Calculated properties

According to r2SCAN+rVV10 with HSE06 band edges, the InGaP2(100) [P-4m2] [zincblende (110)]/copper indium diselenide (110) [I-42d] interface has a valence offset (film less substrate) of -0.165 eV and a conduction offset (film less substrate) of 0.874 eV.
According to r2SCAN+rVV10 with HSE06 band edges, the aluminum fluoride (0001) [R-3c]/calcium stannate (0001) [R-3] interface has a valence offset (film less substrate) of -8.56 eV and a conduction offset (film less substrate) of -2.62 eV.
At the r2SCAN+rVV10 with HSE06 band edges level, the yttrium tantalate (010) [P2/c]/lanthanum oxide (0001) [P-3m1] interface shows a valence offset (film less substrate) of -1.62 eV and a conduction offset (film less substrate) of -1.26 eV.
At the r2SCAN+rVV10 with HSE06 band edges level, the Cu2HgSiTe4(001) [I-42m]/germanium(100) [Fd-3m] interface shows a valence offset (film less substrate) of -0.675 eV and a conduction offset (film less substrate) of -0.652 eV.
According to r2SCAN+rVV10 with HSE06 band edges, the Rb2PtC2(11-20) [P-3m1]/copper gallium sulfide (103) [I-42d] interface has a valence offset (film less substrate) of 0.466 eV and a conduction offset (film less substrate) of -0.230 eV.
According to r2SCAN+rVV10 with HSE06 band edges, Amm2 BaTiO3(010) on P21/c LaTaO4(100) has a valence offset (film less substrate) of 0.216 eV and a conduction offset (film less substrate) of -1.27 eV.
According to r2SCAN+rVV10 with HSE06 band edges, the DyNiSb(110) [F-43m]/silicon(110) [Fd-3m] interface (remark: 4f levels left out) has a valence offset (film less substrate) of 0.291 eV and a conduction offset (film less substrate) of -0.393 eV.
At the r2SCAN+rVV10 with HSE06 band edges level, I41/amd TbPO4(100) on I41/amd ZrSiO4(100) (remark: 4f levels left out) shows a valence offset (film less substrate) of -0.000916 eV and a conduction offset (film less substrate) of 1.42 eV.
According to r2SCAN+rVV10 with HSE06 band edges, the magnesium aluminate (100) [Fd-3m]/strontium pyrotantalate (010) [Cmcm] interface, coincidence cell 2 has a valence offset (film less substrate) of 0.174 eV and a conduction offset (film less substrate) of 3.09 eV.
At the r2SCAN+rVV10 with HSE06 band edges level, the AlGaN2(100) [Pmc21] [wurtzite (11-20)]/magnesium dititanate (001) [Cmcm] interface, coincidence cell 2 shows a valence offset (film less substrate) of 1.99 eV and a conduction offset (film less substrate) of 1.93 eV.
At the r2SCAN+rVV10 with HSE06 band edges level, the ScNiSb(110) [F-43m]/BiAlO3(11-20) [R3c] interface shows a valence offset (film less substrate) of 3.04 eV and a conduction offset (film less substrate) of -0.284 eV.
According to r2SCAN+rVV10 with HSE06 band edges, the neodymium oxyselenide (0001) [P-3m1]/zinc metasilicate (110) [C2/c] interface (remark: 4f levels left out) has a valence offset (film less substrate) of 2.50 eV and a conduction offset (film less substrate) of -0.0690 eV.
At the r2SCAN+rVV10 with HSE06 band edges level, the RbTmS2(0001) [R-3m]/silver gallium selenide (101) [I-42d] interface (remark: 4f levels left out) shows a valence offset (film less substrate) of 1.28 eV and a conduction offset (film less substrate) of 3.07 eV.
According to r2SCAN+rVV10 with HSE06 band edges, Fm-3m RbCl(110) on P21/m ZrSe3(001) has a valence offset (film less substrate) of -1.41 eV and a conduction offset (film less substrate) of 3.94 eV.
At the r2SCAN+rVV10 with HSE06 band edges level, the indium nitride (0001)A [P63mc]/gallium germanium telluride (0001) [R-3m] interface shows a valence offset (film less substrate) of -1.39 eV and a conduction offset (film less substrate) of -1.51 eV.
At the r2SCAN+rVV10 with HSE06 band edges level, P-4m2 AlInAs2(001) [zincblende (100)] on P63/mmc CuScO2(11-20) shows a valence offset (film less substrate) of 1.56 eV and a conduction offset (film less substrate) of -0.693 eV.
According to r2SCAN+rVV10 with HSE06 band edges, the SrAgP(10-10) [P63/mmc]/molybdenum ditelluride (0001) [P63/mmc] interface has a valence offset (film less substrate) of 0.822 eV and a conduction offset (film less substrate) of 0.556 eV.
At the r2SCAN+rVV10 with HSE06 band edges level, the potassium magnesium hydride (100) [Pm-3m]/zinc selenide (100) [F-43m] interface, coincidence cell 2 shows a valence offset (film less substrate) of 0.0233 eV and a conduction offset (film less substrate) of 1.30 eV.
According to r2SCAN+rVV10 with HSE06 band edges, the cesium hexachloroplumbate(IV) (110) [Fm-3m]/barium stannate (110) [Pm-3m] interface has a valence offset (film less substrate) of -1.06 eV and a conduction offset (film less substrate) of -1.22 eV.
At the r2SCAN+rVV10 with HSE06 band edges level, P42/mnm MgF2(100) on Cmce Ba5Sb4(100) shows a valence offset (film less substrate) of -6.92 eV and a conduction offset (film less substrate) of 2.00 eV.
At the r2SCAN+rVV10 with HSE06 band edges level, P2/c MgWO4(010) on Ibam Ba2ZnAs2(010), fit 2 shows a valence offset (film less substrate) of -4.19 eV and a conduction offset (film less substrate) of -0.494 eV.
According to r2SCAN+rVV10 with HSE06 band edges, the praseodymium(III) oxide (110) [Ia-3]/tin dioxide (100) [P42/mnm] interface (remark: 4f levels left out) has a valence offset (film less substrate) of 0.927 eV and a conduction offset (film less substrate) of 3.12 eV.
According to r2SCAN+rVV10 with HSE06 band edges, the InGaN2(010) [Pmc21] [wurtzite (10-10)]/Ba4Sb2O(001) [I4/mmm] interface has a valence offset (film less substrate) of -0.965 eV and a conduction offset (film less substrate) of -0.327 eV.
At the r2SCAN+rVV10 with HSE06 band edges level, the barium oxide (100) [Fm-3m]/K2HgO2(001) [I4/mmm] interface shows a valence offset (film less substrate) of 1.32 eV and a conduction offset (film less substrate) of 1.26 eV.